Computed values

Crystal	Symmetry	Case	Theory	Remark	Result
aluminum phosphide (AlP)	P4₂/mnm	+3% [001] uniaxial strain	GFN1-xTB (tight binding)	-	volume 22.8 Å³ per atom
BaPt2Cd	R-3m	-	DFT (PBEsol)	without LO-TO splitting	highest zone-center phonon frequency 193 cm⁻¹
Sr6SnPbNF	F-43m	-	DFT-LDA	-	lowest optical phonon at the zone centre (negative if imaginary) 20.16 cm⁻¹
Fe2P-type Pd₂Ge	-	under biaxial strain of -3% in the (0001) plane	HSE12s	-	calculated band gap 0.00 eV